According to r2SCAN meta-GGA, Mg4MoPt15 (P4/mmm) has a mean atoms-in-molecules (AIM) basin volume for Mg of 4.9 Å³, a mean atoms-in-molecules (AIM) basin volume for Mo of 12.0 Å³ and a mean atoms-in-molecules (AIM) basin volume for Pt of 18.1 Å³.

At the r2SCAN meta-GGA level, Sc10B2Cl15 (P-1) shows a mean atoms-in-molecules (AIM) basin volume for Sc of 10.9 Å³, a mean atoms-in-molecules (AIM) basin volume for B of 21.4 Å³ and a mean atoms-in-molecules (AIM) basin volume for Cl of 28.2 Å³.

At the r2SCAN meta-GGA level, Ga$_{6}$Cr$_{4}$Se$_{15}$ (Cm) shows a mean atoms-in-molecules (AIM) basin volume for Ga of 14.4 Å³, a mean atoms-in-molecules (AIM) basin volume for Cr of 11.2 Å³ and a mean atoms-in-molecules (AIM) basin volume for Se of 30.6 Å³.

According to r2SCAN meta-GGA, Fe$_{3}$Co$_{5}$ (P4/mmm) has a mean atoms-in-molecules (AIM) basin volume for Fe of 10.8 Å³ and a mean atoms-in-molecules (AIM) basin volume for Co of 11.6 Å³.

At the r2SCAN meta-GGA level, Sr$_{2}$Pd$_{3}$Al$_{4}$Ge (P$\bar{4}$m2) shows a mean atoms-in-molecules (AIM) basin volume for Sr of 18.4 Å³, a mean atoms-in-molecules (AIM) basin volume for Pd of 31.2 Å³, a mean atoms-in-molecules (AIM) basin volume for Al of 11.2 Å³ and a mean atoms-in-molecules (AIM) basin volume for Ge of 27.5 Å³.

According to r2SCAN meta-GGA, Er5Ga3 (P63/mcm) has a mean atoms-in-molecules (AIM) basin volume for Er of 20.2 Å³ and a mean atoms-in-molecules (AIM) basin volume for Ga of 33.5 Å³.

At the r2SCAN+rVV10 level, KAgTiSe$_{3}$ (P2$_{1}$/m) shows a mean atoms-in-molecules (AIM) basin volume for K of 20.8 Å³, a mean atoms-in-molecules (AIM) basin volume for Ag of 19.0 Å³, a mean atoms-in-molecules (AIM) basin volume for Ti of 9.9 Å³ and a mean atoms-in-molecules (AIM) basin volume for Se of 31.0 Å³.

According to r2SCAN meta-GGA, Ba2CeThN4 (P2/m) has a mean atoms-in-molecules (AIM) basin volume for Ba of 24.7 Å³, a mean atoms-in-molecules (AIM) basin volume for Ce of 17.6 Å³, a mean atoms-in-molecules (AIM) basin volume for Th of 19.5 Å³ and a mean atoms-in-molecules (AIM) basin volume for N of 17.0 Å³.

At the r2SCAN meta-GGA level, Cs2MgFe(CN)6 (Fm-3m) shows a mean atoms-in-molecules (AIM) basin volume for Cs of 39.5 Å³, a mean atoms-in-molecules (AIM) basin volume for Mg of 4.8 Å³, a mean atoms-in-molecules (AIM) basin volume for Fe of 7.8 Å³, a mean atoms-in-molecules (AIM) basin volume for C of 10.2 Å³ and a mean atoms-in-molecules (AIM) basin volume for N of 21.0 Å³.

According to r2SCAN+rVV10, C$_{16}$H$_{13}$NO$_{7}$Zn (P$\bar{1}$) has a mean atoms-in-molecules (AIM) basin volume for N of 11.6 Å³, a mean atoms-in-molecules (AIM) basin volume for H of 4.7 Å³, a mean atoms-in-molecules (AIM) basin volume for Zn of 10.7 Å³, a mean atoms-in-molecules (AIM) basin volume for C of 9.1 Å³ and a mean atoms-in-molecules (AIM) basin volume for O of 17.1 Å³.

According to r2SCAN meta-GGA, CsNi(CN)2Br (I4/mmm) has a mean atoms-in-molecules (AIM) basin volume for Cs of 38.6 Å³, a mean atoms-in-molecules (AIM) basin volume for Ni of 10.1 Å³, a mean atoms-in-molecules (AIM) basin volume for C of 11.2 Å³, a mean atoms-in-molecules (AIM) basin volume for N of 19.3 Å³ and a mean atoms-in-molecules (AIM) basin volume for Br of 36.1 Å³.

At the r2SCAN+rVV10 level, Ba2AuBi (Fm-3m) shows a mean atoms-in-molecules (AIM) basin volume for Ba of 28.5 Å³, a mean atoms-in-molecules (AIM) basin volume for Au of 37.7 Å³ and a mean atoms-in-molecules (AIM) basin volume for Bi of 47.1 Å³.

At the r2SCAN+rVV10 level, CsTlGeOSe$_{2}$ (C2/m) shows a mean atoms-in-molecules (AIM) basin volume for Cs of 38.0 Å³, a mean atoms-in-molecules (AIM) basin volume for Tl of 32.4 Å³, a mean atoms-in-molecules (AIM) basin volume for Ge of 12.5 Å³, a mean atoms-in-molecules (AIM) basin volume for O of 17.2 Å³ and a mean atoms-in-molecules (AIM) basin volume for Se of 38.6 Å³.

According to r2SCAN meta-GGA, CaPd$_{2}$In (P6$_{3}$/mmc) has a mean atoms-in-molecules (AIM) basin volume for Ca of 13.6 Å³, a mean atoms-in-molecules (AIM) basin volume for Pd of 23.6 Å³ and a mean atoms-in-molecules (AIM) basin volume for In of 22.0 Å³.

At the r2SCAN meta-GGA level, Ta$_{3}$Nb$_{4}$Mo$_{4}$ (C2/m) shows a mean atoms-in-molecules (AIM) basin volume for Ta of 17.2 Å³, a mean atoms-in-molecules (AIM) basin volume for Nb of 15.9 Å³ and a mean atoms-in-molecules (AIM) basin volume for Mo of 18.0 Å³.

According to r2SCAN meta-GGA, SrCo$_{2}$Al$_{9}$ (P6/mmm) has a mean atoms-in-molecules (AIM) basin volume for Sr of 20.6 Å³, a mean atoms-in-molecules (AIM) basin volume for Co of 34.6 Å³ and a mean atoms-in-molecules (AIM) basin volume for Al of 13.1 Å³.

According to r2SCAN+rVV10, KNa2Sn2I7 (Imm2) has a mean atoms-in-molecules (AIM) basin volume for K of 25.5 Å³, a mean atoms-in-molecules (AIM) basin volume for Na of 10.0 Å³, a mean atoms-in-molecules (AIM) basin volume for Sn of 24.8 Å³ and a mean atoms-in-molecules (AIM) basin volume for I of 53.0 Å³.

According to r2SCAN meta-GGA, Gd$_{3}$Ru (Pnma) has a mean atoms-in-molecules (AIM) basin volume for Gd of 25.4 Å³ and a mean atoms-in-molecules (AIM) basin volume for Ru of 33.4 Å³.

At the r2SCAN+U level, Rb$_{2}$PuI$_{4}$Br$_{2}$ (C2/m) shows a mean atoms-in-molecules (AIM) basin volume for Rb of 32.5 Å³, a mean atoms-in-molecules (AIM) basin volume for Pu of 20.2 Å³, a mean atoms-in-molecules (AIM) basin volume for I of 54.0 Å³ and a mean atoms-in-molecules (AIM) basin volume for Br of 42.7 Å³.

At the r2SCAN+U level, Zn2MnPuO6 (C2/c) shows a mean atoms-in-molecules (AIM) basin volume for Zn of 10.7 Å³, a mean atoms-in-molecules (AIM) basin volume for Mn of 8.2 Å³, a mean atoms-in-molecules (AIM) basin volume for Pu of 15.0 Å³ and a mean atoms-in-molecules (AIM) basin volume for O of 13.3 Å³.

At the r2SCAN meta-GGA level, Ba$_{3}$Ir$_{2}$O$_{7}$ (I4/mmm) shows a mean atoms-in-molecules (AIM) basin volume for Ba of 21.9 Å³, a mean atoms-in-molecules (AIM) basin volume for Ir of 11.8 Å³ and a mean atoms-in-molecules (AIM) basin volume for O of 12.0 Å³.

According to r2SCAN+rVV10, vanadium(V) oxide (Cmcm) has a mean atoms-in-molecules (AIM) basin volume for V of 7.3 Å³ and a mean atoms-in-molecules (AIM) basin volume for O of 16.4 Å³.

According to r2SCAN+U, Ca2CuRuO6 (C2) has a mean atoms-in-molecules (AIM) basin volume for Ca of 11.4 Å³, a mean atoms-in-molecules (AIM) basin volume for Cu of 7.8 Å³, a mean atoms-in-molecules (AIM) basin volume for Ru of 9.4 Å³ and a mean atoms-in-molecules (AIM) basin volume for O of 11.9 Å³.

At the r2SCAN+rVV10 level, CON6 (Pnma) shows a mean atoms-in-molecules (AIM) basin volume for C of 4.2 Å³, a mean atoms-in-molecules (AIM) basin volume for O of 16.7 Å³ and a mean atoms-in-molecules (AIM) basin volume for N of 13.6 Å³.